Computed values

HSE06 hybrid DFT run on ZnSn2Se3 in Immm finished: density of states within about 0.2 eV of the Fermi level = 0.059 states/eV per atom
HSE06 hybrid DFT run on Ba₂Au₅BiSb₂ in #115 finished: computed band gap = 0.00 eV
r2SCAN meta-GGA run on PbNbNO2 in P4/mmm, at 6 GPa finished: volume = 13.0 Å³/atom
MS-B86bl run on Cr8InGa in P4/m, +4.5% shear strain between [110] and [001] finished: density of states within about 0.2 eV of the Fermi level = 0.116 states/eV per atom, largest spin moment on one atom = 1.943 μB
HSE06 hybrid DFT run on Ba₂CaRuSe₆ in #87, ε_biax = -2.4% in the (001) plane finished: computed smallest direct gap = 1.288 eV, largest spin moment on one atom = 0.000 μB
r2SCAN meta-GGA run on RbTlCu₂H₄ in #216, in the RbKCu₂H₄ lattice finished: mean electron mass = 0.38 m_e
r2SCAN meta-GGA run on TiTa₂Ge₆ in #21 finished: longest distance from Ge to its first shell of neighbours = 2.910 Å
r2SCAN meta-GGA run on Au₃Cd in #139, uniaxially strained by +2% along [110], zero transverse strain finished: density of states within about 0.2 eV of the Fermi level = 0.279 states/eV per atom, mean Fermi velocity = 13.86 10⁵ m/s, energy relative to the unstrained cell = 3.283 meV/atom, uniaxial stress, positive in tension = 2.894 GPa
r2SCAN+rVV10 run on SiSbTe₃ in #8, Cm configuration, 33% heteroatomic pairs finished: density of states within about 0.4 eV of the Fermi level = 0.399 states/eV per atom
DFT (PBEsol) run on Cd₄Hg₃S₆Se in #160 finished: volume = 25.6 Å³/atom
HSE06 hybrid DFT run on Ba2ZnAsBi in P21/m finished: computed smallest direct gap = 0.852 eV
HSE06 hybrid DFT run on Ir₅Ru₇ in #156 (remark: doubtful: it includes the strain energy of another functional's geometry) finished: energy of formation = -0.02 eV/atom
HSE06 hybrid DFT run on Fr₂NaLiSe₂ in #115, under uniaxial strain of -3% in the [100] direction finished: volume = 32.6 Å³/atom
r2SCAN meta-GGA run on PbSn₂ZnTe₄ in #99, under 8 GPa pressure finished: change in volume = -13.46 %
rev-vdW-DF2 run on InBiS in #12 finished: volume = 29.7 Å³/atom
SG4 run on PbH₄O₂Br₂ in #12 finished: hole mass (harmonic mean over directions) = 1.505 m_e
DFT-LDA run on B3N2P in Fmm2 finished: volume = 11.2 Å³/atom
DFT-LDA run on Sc4BiS3 in I4/mmm, +2% uniaxial strain along [110] finished: density of states within about 0.2 eV of the Fermi level = 0.515 states/eV per atom
DFT (PBEsol) run on AgAuNiBi in #156 finished: volume = 18.7 Å³/atom
HSE06 hybrid DFT run on Ga₂Te₅ in #87, under uniaxial strain of +2% in the [100] direction finished: volume = 33.2 Å³/atom
PET-OMAD-S (machine-learned potential) run on Al2B5N4P3 in Imm2 finished: volume = 9.6 Å³/atom
HSE06 hybrid DFT run on Gd2MoO2 in I4/mmm, +2% uniaxial strain along [001], other dimensions held finished: computed band gap = 0.00 eV
r2SCAN meta-GGA run on CsTaCl₃ in #194 (remark: doubtful: the cells may be in different spin or electronic states, so their differences needn't come from the stated change) finished: volume = 27.7 Å³/atom
DFT (PBEsol) run on K2NiF4-type La₂NiO₄, ε_biax = +2% in the (001) plane (remark: doubtful) finished: energy relative to the unstrained cell = 6.137 meV/atom, mean in-plane stress, positive in tension = 3.729 GPa